r²SCAN+rVV10 and r²SCAN gives GeF2 [P212121] (remark: signs depend on the cell's orientation) an e14 of 0.28 C m⁻², an e25 of 0.18 C m⁻² and an e36 of 0.55 C m⁻².